Simulation summary

Crystal	Space group	Case	Method	Remark	Result
PdPt3Zr2Si4	P-4m2	neutral silicon self-interstitial, 40-atom host supercell	PBEsol	-	density of electronic states g(E) within roughly 0.4 eV on either side of the Fermi level 0.437 states/eV per atom
Al6PtY2Ge4	R-3m	neutral platinum-on-germanium antisite defect (7-fold site), 52-atom host supercell	r²SCAN+SOC	-	density of electronic states g(E) within roughly 0.4 eV on either side of the Fermi level 0.232 states/eV per atom
ScY3La2Te6	C2/m	bismuth substitutional on yttrium (site 2 of 2), Bi doping level: 16.7%	PBEsol	-	density of electronic states g(E) within roughly 0.4 eV on either side of the Fermi level 0.618 states/eV per atom
Rh4HfLa2Ge3	P-4m2	neutral germanium vacancy (4-fold site), 30-atom host supercell	HSE06	-	density of electronic states g(E) within roughly 0.4 eV on either side of the Fermi level 0.367 states/eV per atom
RuNb3	Fm-3m	hafnium substitutional on niobium (next to 8 Nb), 1 of 24 replaced	r2SCAN	doubtful: the k-mesh, or the interpolation on it, may be too coarse	density of electronic states g(E) within roughly 0.4 eV on either side of the Fermi level 0.616 states/eV per atom
NbS	P-3m1	Zr substituting for Nb, 1 in 18	TM	-	density of electronic states g(E) within roughly 0.4 eV on either side of the Fermi level 0.620 states/eV per atom
Zn2Ni9Sb	P4/mmm	neutral antimony vacancy, 48-atom host supercell	SOGGA	-	density of electronic states g(E) within roughly 0.4 eV on either side of the Fermi level 1.228 states/eV per atom; DOS spin polarization near EF -33.73 %; net magnetic moment of the simulation cell (spin only) 11.79 Bohr magnetons; largest local magnetic moment (spin contribution) 0.422 Bohr magnetons
A15 SnNb3	-	gold substitutional on tin, 1 of 8 replaced	HSE06	-	density of electronic states g(E) within roughly 0.4 eV on either side of the Fermi level 0.881 states/eV per atom